Computed values

Crystal  Space group  Method  Energy offset ΔE to the next same-spin valence band [eV]  E_VBM − E_VBM(opposite spin) [eV]
CoTi₃Sn₂(PO₄)₆  No. 1  r2SCAN+U  0.05  0.44